Calculated properties

compound; system; method; remark; result
adsorbate-free InP(111)A in its (2×2) phase; "reaction Si2H6(g) → SiH3* + SiH3* (dissociative adsorption; SiH3 goes to the In atom and SiH3 to the P atom) at two bonded surface atoms (bare In and bare P), 1.80 nm² supercell"; HSE06-D3(BJ)//r2SCAN+rVV10; not checked against measurements; "adsorption energy before reaction (negative if bound) -0.57 eV; product energy referenced to the separated reactants -0.75 eV"
β-Si3N4(0001) functionalized with 6.0 NH2 and 6.0 NH per square nanometer; "reaction Al-N-H* + TaCl5 → Al-N-TaCl4* + HCl (next cycle's ligand exchange; following N-H* + AlMe3 → N-AlMe2* + CH4 and then N-AlMe2* + NH3 → N-AlMe(NH2)* + CH4 and then N-AlMe(NH2)* + NH3 → N-Al(NH2)2* + CH4; the grafted Al is bonded to one N and two NH2 of the surface), cell area 1.50 nm²"; RPBE//r2SCAN+rVV10; "not checked against measurements; includes a rearrangement of the surface; other bonds change too"; reactant adsorption energy (negative if bound) -1.10 eV
hydroxylated monoclinic HfO2(-111), with 2.3 terminal OH, 2.3 bridging OH and 2.3 H2O per nm²; reaction O-H* + SiH3(NiPr2) → O-SiH3* + HNiPr2 (first ligand exchange), 1.31 nm² cell; RPBE//r2SCAN+rVV10; not checked against measurements; "adsorption energy before reaction (negative if bound) 0.50 eV; net reaction energy including product desorption, from separated reactants to separated products 0.49 eV; ΔE_rxn from the separated reactants to the separated products, at the most favourable site found -0.59 eV"
bare amorphous Al2O3; ligand transfer O* + BBr3 → O-BBr2* + Br*, which hands Br to a top Al atom (originally bonded to 3 O), 1.11 nm² cell; ωB97M-V//r2SCAN+rVV10; "not checked against measurements; one patch of a glass that a learned potential made"; "adsorption energy before reaction (negative if bound) -2.34 eV; energy of reaction, separated reactants to product -3.10 eV"